Simulation summary

formula; system; functional; remark; initial-state Ga 1s core-level binding energy shift relative to the Ga average in the defect-free film [eV]; defect-induced initial-state shift in the Ga 1s binding energy of the same atom [eV]
amorphous InGaZnO4 with a low mass density of 5.53 g cm⁻³; "Ga atom (bonded to 4 O; 3.53 Å from the defect) at an O vacancy holding one H (charge +1; as H on metal; the missing O was bonded to 1 In and 2 Ga; nearest metals Ga at 1.7 Å, In at 2.2 Å, Ga at 2.5 Å, Zn at 3.0 Å and Ga at 3.5 Å)"; r2SCAN; "not checked against measurements; a learned potential made the glass; without the cell's charged background, about 0.2 eV higher per unit of positive charge; with the core hole its sign may differ"; -0.29; 0.01
amorphous Ga2O3 (a-Ga2O3); "Ga atom (bonded to 4 O; 3.48 Å from the defect) at interstitial H (charge -1; as a hydroxyl; nearest metals Ga at 2.5 Å, Ga at 2.5 Å, Ga at 2.6 Å, Ga at 2.7 Å and Ga at 2.7 Å)"; r2SCAN; "not checked against measurements; a learned potential made the glass; metals trap two of the electrons, and in HSE06 such forms are almost never as stable as charge +1; includes a lasting rearrangement of the glass; without the cell's charged background, about 0.2 eV higher per unit of positive charge; with the core hole its sign may differ"; 0.03; -0.03
amorphous oxide with a metal composition of In:Ga:Zn = 1:1:2; "Ga atom (with a share of the trapped electrons; neighbours O at 1.91, 1.91 and 2.02 Å; nearest metal In at 2.86 Å; 1.4 Å from the defect) at an O vacancy (charge 0; the missing O was bonded to 1 In, 1 Ga and 1 Zn; nearest metals Ga at 1.4 Å, In at 1.8 Å, Zn at 2.4 Å, Zn at 3.2 Å and Zn at 3.3 Å)"; r2SCAN; "not checked against measurements; a learned potential made the glass; with the core hole its sign may differ"; 0.24; 0.42
amorphous In-Ga-Zn oxide (In:Ga:Zn = 1:3:2); "Ga atom (neighbours O at 1.84, 1.85 and 1.88 Å; H at 1.54 Å; nearest metal Ga at 3.02 Å; 1.54 Å from the defect) at interstitial H (charge -1; as H on metal; nearest metals Ga at 1.5 Å, Zn at 2.5 Å, In at 2.5 Å, Ga at 3.0 Å and Zn at 3.4 Å)"; r2SCAN; "not checked against measurements; a learned potential made the glass; usually not the lowest form at this charge; without the cell's charged background, about 0.2 eV higher per unit of positive charge; with the core hole its sign may differ"; -0.61; -0.61
amorphous oxide with a metal composition of In:Ga:Zn = 1:4:1; "Ga atom (bonded to 4 O; 3.36 Å from the defect) at interstitial H (charge -1; as H on metal; nearest metals Ga at 1.6 Å, Ga at 2.5 Å, In at 2.7 Å, Ga at 2.9 Å and Ga at 3.4 Å)"; r2SCAN; "not checked against measurements; a learned potential made the glass; usually not the lowest form at this charge; without the cell's charged background, about 0.2 eV higher per unit of positive charge; with the core hole its sign may differ"; 0.06; 0.06
amorphous Ga-Zn-O with Ga:Zn = 1:1; "Ga atom (bonded to 4 O; 3.87 Å from the defect) at an O vacancy (charge 0; the missing O was bonded to 2 Ga and 1 Zn; nearest metals Zn at 1.6 Å, Ga at 1.6 Å, Ga at 2.7 Å, Zn at 3.7 Å and Ga at 3.7 Å)"; r2SCAN; "not checked against measurements; a learned potential made the glass; with the core hole its sign may differ"; -0.47; -0.08
amorphous oxide with a metal composition of In:Ga:Zn = 4:2:3; "Ga atom (bonded to 4 O; 3.24 Å from the defect) at an O vacancy (charge +2; the missing O was bonded to 1 In, 1 Ga and 2 Zn; nearest metals Zn at 2.3 Å, Zn at 2.3 Å, Ga at 2.9 Å, Ga at 3.2 Å and In at 3.7 Å)"; r2SCAN; "not checked against measurements; a learned potential made the glass; includes a lasting rearrangement of the glass; without the cell's charged background, about 0.2 eV higher per unit of positive charge; with the core hole its sign may differ"; 0.37; 0.07
amorphous oxide with a metal composition of In:Ga:Zn = 1:3:6; "Ga atom (bonded to 4 O; 3.08 Å from the defect) at an O vacancy (charge +2; the missing O was bonded to 1 Ga and 3 Zn; nearest metals Zn at 2.0 Å, Zn at 2.5 Å, Zn at 2.7 Å, Ga at 2.8 Å and Ga at 3.1 Å)"; r2SCAN; "not checked against measurements; a learned potential made the glass; includes a lasting rearrangement of the glass; without the cell's charged background, about 0.2 eV higher per unit of positive charge; with the core hole its sign may differ"; -0.12; -0.40